Simulation summary

We ran hybrid DFT (HSE06) on W on Hf's site next to a vacancy of Hf in monoclinic HfO2 (P21/c) (charge -3, spin 1/2, about C1 symmetry, nucleus: Hf with 7 O at 1.92 to 2.32 Å, 3.98 Å from the atom with the most spin) (remark: hardly checked against measurements for such a metal; the isotropic part lacks core polarization) and found that its isotropic hyperfine coupling constant of ¹⁷⁷Hf is 4.64 MHz and its ¹⁷⁷Hf anisotropic hyperfine parameter b (A∥ = a + 2b) is 0.35 MHz.